First-principles data

Formula	Symmetry	Functional	Calculated band gap [eV]
C9H16BNS	Cc	HSE06	4.3
C15H20ClNO3	P-1, No. 2	r²SCAN+rVV10	3.8
CoIrGe	Pnma, No. 62	HSE06	0.0
Cs2Cd3SiAs4	C222, No. 21	HSE06	1.0
Mg4PdAu5	P4/mmm	r2SCAN	0.0
Na2BaSi4	Ima2, No. 46	r2SCAN	1.3
NiPdIrO6	P-31c, No. 163	HSE06	0.9
BaRhSiN	P4/nmm, No. 129	HSE06	0.0